DFT results

## monoclinic HfO2 (space group P21/c), interstitial H next to interstitial H, charge -1, spin 1/2, about Ci symmetry
DD-PBE0 on HSE06 geometries results
remark: this charge is never the stable one
net spin on all the H atoms: 0.42 electrons
net spin on all the Hf atoms: 0.37 electrons
net spin on all the O atoms: 0.21 electrons

## sinoite (Si2N2O), pair made of H at an interstitial site and O on the N site, q = -1, S = 1/2, approximately C1 symmetry
HSE06 results
remark: this charge is never the stable one
net spin on all the H atoms: 0.08 electrons
net spin on all the N atoms: 0.18 electrons
net spin on all the O atoms: 0.22 electrons
net spin on all the Si atoms: 0.51 electrons

## baddeleyite (ZrO2), pair made of H at an interstitial site and an O vacancy defect, S = 1/2 center of charge -2 and roughly C1 symmetry, on the O site coordinated by 4 Zr at 2.21 Å on average
DD-PBE0 on HSE06 geometries results
net spin on all the H atoms: 0.02 electrons
net spin on all the O atoms: 0.26 electrons
net spin on all the Zr atoms: 0.72 electrons

## hafnon (HfSiO4), pair made of H at an interstitial site and a Hf vacancy defect, q = 0, S = 1/2, approximately C1 symmetry
PBEsol on HSE06 geometries results
remark: this charge is never the stable one
net spin on all the H atoms: 0.00 electrons
net spin on all the Hf atoms: -0.01 electrons
net spin on all the O atoms: 1.02 electrons
net spin on all the Si atoms: -0.01 electrons

## diamond cubic Si (space group Fd-3m, no. 227), pair made of H at an interstitial site and a Zn substitutional, q = 0, S = 1/2, approximately C1 symmetry
HSE06 results
remark: probably depends on the cell's size
net spin on all the H atoms: 0.01 electrons
net spin on all the Si atoms: 0.88 electrons
net spin on all the Zn atoms: 0.11 electrons